Computed values

We ran r2SCAN+rVV10 on orthorhombic CsTl₅Bi₂ (space group Immm) and found that its real part of the dielectric function at 633 nm is 3.7 and its imaginary part of the dielectric function at 633 nm is 21.
We ran HSE06 on rhombohedral Na₂TlInF₆ (space group R3) and found that its calculated direct band gap is 5.52 eV, its calculated fundamental gap including spin–orbit effects is 5.14 eV and its calculated direct gap Eg,dir with spin-orbit coupling included is 5.42 eV.
When tetragonal Ni₂FeAl (space group I4/mmm) is calculated with r²SCAN, the net magnetization is 1.00 T and the spin polarisation at the Fermi level is -68 %.
When tetragonal Ba₄InTe₅ (space group I4) is calculated with r2SCAN+rVV10, the formation enthalpy is -1.68 eV atom⁻¹.
We ran r²SCAN on orthorhombic LaIrIn₂ (space group Cmcm) and found that its DOS at the Fermi level (SOC included) is 0.45 per eV per atom.
When CaMgAl (space group Pmmn) is calculated with r²SCAN, the density of states at the Fermi energy is 0.40 per eV per atom.
When rhombohedral Rb₄Tb₃NpS₈ (space group R3̄m) is calculated with r2SCAN+rVV10, the dNN(Tb–S) is 2.77 Å, the dNN(Np–S) is 2.82 Å and the dNN(Rb–S) is 3.28 Å.
When trigonal Cs₃Cd₂PuBr₉ (space group P3̄m1) is calculated with HSE06, the calculated band-gap energy is 0.00 eV.
We ran r2SCAN+rVV10 on cubic Ba₂YTaS₆ (space group Fm3̄m) and found that its elastic stiffness C11 is 155 GPa, its elastic stiffness C12 is 34.9 GPa and its elastic stiffness C44 is 25.6 GPa.
We ran r²SCAN on orthorhombic La₄PdGa₃ (space group Pmm2) and found that its dNN(Pd–Ga) is 2.66 Å, its shortest Ga–Ga distance is 2.67 Å, its dNN(La–Pd) is 3.01 Å and its dNN(La–Ga) is 3.16 Å.
We ran r²SCAN on tetragonal Sr₂ZrTiO₆ (space group P4mm) and found that its dNN(Ti–O) is 1.82 Å, its dNN(Zr–O) is 2.03 Å and its dNN(Sr–O) is 2.64 Å.
We ran r2SCAN+U on trigonal Ca₂NiMnO₆ (space group P312) and found that its bulk-to-shear modulus ratio is 2.03, its P-wave velocity VP is 7.12 km s⁻¹, its speed of sound (transverse waves) is 3.89 km s⁻¹, its average speed of sound is 4.33 km s⁻¹, its Debye temp. is 557 K and its minimum phonon thermal conductivity is 1.5 W/m-K.
When KMnRhCl6 (space group P312) is calculated with r2SCAN+U+rVV10, the net magnetization is 0.25 T.
When rhombohedral Pt₂CuAu (space group R3̄m) is calculated with r²SCAN, the ⟨V_Bader⟩(Pt) is 16.6 Å3, the ⟨V_Bader⟩(Cu) is 10.8 Å3 and the ⟨V_Bader⟩(Au) is 16.1 Å3.
We ran r2SCAN+rVV10 on triclinic AuS₂Cl₂ (space group P1̄) and found that its formation enthalpy is -0.28 eV atom⁻¹.
We ran r²SCAN on hexagonal Ti₅GaSb₃ (space group P6₃/mcm) and found that its EFG Vzz (Ga) is 3.00 ×10²¹ V/m², its gallium electric field gradient (EFG) asymmetry parameter is 0.00, its magnitude of CQ(Ga) is 12.4 MHz, its highest ν_NQR(Ga) is 6.21 MHz, its EFG Vzz (Sb) is -7.99 ×10²¹ V/m² and its antimony electric field gradient (EFG) asymmetry parameter is 0.62.
When RaCu2O2 (space group I41/amd) is calculated with r²SCAN, the effective mass of electrons is 0.38 m_0.
We ran r²SCAN on Ca4PtO6 (space group R-3c) and found that its bulk modulus B is 120 GPa.
We ran r2SCAN+U on VAsO2Br (space group P21/m) and found that its O 2p PDOS per atom integrated over occupied states is 4.9, its normalized first moment of the occupied O 2p projected density of states about the VBM is -4.74 eV, its Br 4p PDOS per atom integrated over occupied states is 5.5 and its normalized first moment of the occupied Br 4p projected density of states about the VBM is -3.62 eV.
We ran r²SCAN on rhombohedral V₂WRh₉ (space group R3̄m) and found that its density of states at the Fermi energy is 0.57 per eV per atom.
We ran r²SCAN on tetragonal Sr₂Pd₃AlGe₄ (space group P4̄m2) and found that its mean net atomic charge of Sr from Bader analysis is 1.39 e, its mean net atomic charge of Pd from Bader analysis is -0.78 e, its mean net atomic charge of Al from Bader analysis is 1.50 e and its mean net atomic charge of Ge from Bader analysis is -0.48 e.
We ran r2SCAN + SOC on trigonal Na₂Ti(PO₄)₂ (space group P3̄) and found that its valence-band spin splitting Δv is 0.00 meV, its spin-splitting parameter α of the valence band is 0.00 eV Å, its conduction-band spin splitting is 0.00 meV and its spin-splitting strength α in the conduction band is 0.00 eV Å.
We ran r2SCAN+U on fluorite-type manganese(II) fluoride and found that its antiferromagnetic transition temperature is 4.7 K, its mean-field estimate of the ordering temperature is 12 K, its Curie–Weiss θ is -41 K, its spin-wave bandwidth is 1.7 meV and its spin-wave velocity vsw (maximum) is 0.59 km s⁻¹. In the lab, MnF2 (phase not stated) shows a Néel temperature of 67.3 K (tetragonal) and a Curie-Weiss temperature of -82 K (body-centred tetragonal magnetic ion lattice).
We ran r²SCAN on thiospinel Co₂MnS₄ and found that its calculated dE_g^dir/d ln V is 1.10 eV, its log-log slope of magnetic moment versus volume is 0.35 and its bulk modulus of elasticity is 104 GPa.
When ScHf2Zn9 (space group R-3m) is calculated with r²SCAN (remark: metallic, and in good metals electrons carry most of the heat), the bulk-to-shear modulus ratio is 1.82, the P-wave velocity VP is 4.69 km s⁻¹, the speed of sound (transverse waves) is 2.64 km s⁻¹, the average speed of sound is 2.94 km s⁻¹, the Debye temp. is 348 K and the minimum phonon thermal conductivity is 0.88 W/m-K.
When monoclinic Na₂Y(CO₃)₂(OH) (space group C2/c) is calculated with r2SCAN+rVV10, the energy separation ΔE to the next valence band is 0.00 eV.
We ran r²SCAN on orthorhombic NiCuAu (space group Cmcm) and found that its ε″ (interband, 0.5 eV) is 61, its ε″ (interband, 0.75 eV) is 40, its ε″ (interband, 1 eV) is 31, its ε″ (interband, 1.25 eV) is 27, its ε″ (interband, 1.5 eV) is 24 and its ε″ (interband, 2 eV) is 18.
We ran HSE06 on monoclinic MgV₄O₁₀ (space group Pm) and found that its calculated band-gap energy is 2.54 eV.
When KBaBi (space group P63/mmc) is calculated with r2SCAN+rVV10, the ⟨V_Bader⟩(K) is 24.2 Å3, the ⟨V_Bader⟩(Ba) is 32.4 Å3 and the ⟨V_Bader⟩(Bi) is 63.3 Å3.
When tetragonal MoCr₂Ge (space group P4₂/mmc) is calculated with r²SCAN, the plasma frequency is 3.74 eV, the vF,rms is 3.50 ×10⁵ m/s, the ρ0 × λ is 13.6 ×10⁻¹⁶ Ω m², the lowest Drude plasma frequency is 3.09 eV, the ħω_p (max) is 4.77 eV and the resistivity × MFP along the best axis is 9.43 ×10⁻¹⁶ Ω m².
When tetragonal VMn₄Al₃ (space group P4/mmm) is calculated with r²SCAN, the ε″ (interband, 0.5 eV) is 45, the ε″ (interband, 0.75 eV) is 23, the ε″ (interband, 1 eV) is 19, the ε″ (interband, 1.25 eV) is 22, the ε″ (interband, 1.5 eV) is 21 and the ε″ (interband, 2 eV) is 18.
When orthorhombic Li₂VTeO₆ (space group Pnn2) is calculated with r²SCAN, the V 3d PDOS per atom integrated over occupied states is 2.9, the normalized first moment of the occupied V 3d projected density of states about the VBM is -3.61 eV, the Te 5s PDOS per atom integrated over occupied states is 0.7, the normalized first moment of the occupied Te 5s projected density of states about the VBM is -10.80 eV, the Te 5p PDOS per atom integrated over occupied states is 1.2 and the normalized first moment of the occupied Te 5p projected density of states about the VBM is -6.93 eV.